crystal	symmetry	method	remark	magnetic moment per atom [μB/atom]
tetragonal SiF4	I4/mmm, no. 139	optB86b-vdW	-	0.0
tetragonal rubidium palladium tin telluride Rb2PdSnTe4	I4/mcm, no. 140	r²SCAN+rVV10	-	0.0
orthorhombic intermetallic YZn10Al2	Fmmm, no. 69	r²SCAN	-	0.0
orthorhombic silver gallium telluride AgGaTe2	Pna2_1, no. 33	HSE06	-	0.0
Ho5Fe18CoAs12	P-62m	r²SCAN	4f moments left out	0.0
hexagonal ordered Mg0.25Zn0.75O	P6_3mc, no. 186	r²SCAN	-	0.0
cubic zirconium indium nitride Zr6In2N	Fm-3m, no. 225	r²SCAN	the magnetic order is undecided	0.1
rhombohedral SnSb2Te4	R-3m, no. 166	r²SCAN+rVV10	-	0.0